Task: estimate the r²SCAN result for the (010) facet of cadmium metastannate (CdSnO₃) (space group #11) (6.5 Å film).
Answer: surface energy 1.17 J/m²

Q: What does HSE give for the (112̄0) facet of Ba₂PI (space group #166) (7.0 Å film)?
A: The surface energy is 0.56 J/m².

Task: estimate the PET-OMAD-S (machine-learned potential) result for the (001) facet of ScNbGe (space group #129) (14.8 Å film).
Answer: surface energy 0.99 J/m²

Task: estimate the HSE result for the (100) facet of SrPd₂InSi (space group #129) (8.7 Å film) (remark: doubtful: it includes the strain energy of another functional's geometry).
Answer: surface energy 0.91 J/m²